Formula, Space group, Theory, "Near-Fermi-level density of states (DOS, window half-width ≈ 0.4 eV) [states/eV per atom]"
TaMoN, P4/nmm, LDA (VWN), 0.282